DFT results

| crystal | symmetry | case | functional | theoretical lowest direct band-gap energy E$_{dir}$ [eV] |
|---|---|---|---|---|
| trigonal Zn$_8$SeTe$_7$ | P3m1, trigonal | under biaxial strain of -3% in the (10-10) plane, other dimensions fixed | DD-r2SCANH | 1.913 |